WC run on Pb6SSe3Te2 (Cm, No. 8) (remark: doubtful: it includes the strain energy of another functional's geometry) finished: energy of mixing ΔE_mix (reference states: Pb2SSe and Pb2TeSe, both in space group Cm) = 11.75 meV/atom